Simulation summary

- AlB2-type MgB2 [P6/mmm], As substituting for Mg, 1 in 18: r²SCAN (remark: doubtful) substitutional energy 2.74 eV